Simulation summary

When Sb at a substitutional site (Sb_Ti) in titanium (Ti) (space group P6_3/mmc, hexagonal) is calculated with DFT-r2SCAN, the magnetic moment on the Sb atom is 0 μ_B and the closest Sb-Ti contact is 2.90 Å.